crystal	symmetry	system	functional	remark	result
SrIn4As2	No. 12	-	DFT-HSE06	-	density of electronic states g(E) within roughly 0.2 eV on either side of the Fermi level 0.322 states/eV per atom
Lu4SiGeS2	No. 65	-	OFR2	-	density of electronic states g(E) within roughly 0.2 eV on either side of the Fermi level 0.172 states/eV per atom
NdIrAs	No. 109	on the lattice of NdIrP	MS-B86bl	-	net magnetic moment μ 1.07 μB per atom
AgBC4PN3	No. 160	-2.4% uniaxial strain along [11-20]	DFT-HSE06	-	mean atomic volume 20.8 Å^3/atom
CoIn2SiO6	No. 146	on the lattice of CoIn2GeO6	DFT-HSE06	-	net magnetic moment μ 0.30 μB per atom
MgVBr6	No. 148	-3% biaxial strain in the (0001) plane	DFT-r2SCAN	-	density of electronic states g(E) within roughly 0.2 eV on either side of the Fermi level 0.504 states/eV per atom; spin polarisation in the vicinity of the Fermi level 99.81 %; max. atomic spin moment ms 1.401 μB; energy difference ΔE with respect to the unstrained lattice 8.871 meV per atom; avg. in-plane stress (+ = tension) -1.940 GPa
Ga3Al2P4Sb	Imm2	-	DFT-PBEsol	-	formation energy from the elements -0.35 eV atom⁻¹
Sc3Au2Zn2In2	No. 8	-	DFT-HSE06	-	theoretical energy gap 0.00 eV
B2NSb	No. 160	-	rSCAN	-	density of electronic states g(E) within roughly 0.2 eV on either side of the Fermi level 0.129 states/eV per atom
elemental ruthenium (Ru)	-	+1.5% uniaxial strain along [11-20], other dimensions held	DFT (LDA)	-	density of electronic states g(E) within roughly 0.2 eV on either side of the Fermi level 0.783 states/eV per atom; average electron speed at the Fermi level 6.645 10⁵ m/s; energy difference ΔE with respect to the unstrained lattice 4.954 meV per atom; uniaxial stress σ (positive in tension) 9.284 GPa
ordered Ta0.8Nb0.2W	No. 123	-	DFT-HSE06	-	mean atomic volume 16.7 Å^3/atom
Nb3WSi2C6	No. 156	-	MACE-MPA-0 (machine-learned potential)	-	Hill-averaged shear modulus GH 41.92 GPa; Young's modulus E in the Hill approximation 116.2 GPa; c11 244.0 GPa; c12 118.9 GPa; c13 131.8 GPa; c33 283.1 GPa
HfTi3CN2	No. 1	-	vdW-DF	-	density of electronic states g(E) within roughly 0.4 eV on either side of the Fermi level 0.370 states/eV per atom
Cd2Mn2SSe3	No. 1	+2.4% uniaxial strain along [001], other dimensions held	CAM-B3LYP	-	theoretical energy gap 4.87 eV
RbMg4PAs2	No. 123	-	DFT-r2SCAN	-	lowest optical-branch frequency at the BZ center (negative for an imaginary mode) 42.75 cm-1
Nb2CSe2	No. 166	-1% biaxial strain in the (0001) plane	DFT (LDA)	doubtful: the average over energy may be far from the value at the Fermi level itself, and can even change the other way	density of electronic states g(E) within roughly 0.2 eV on either side of the Fermi level 0.220 states/eV per atom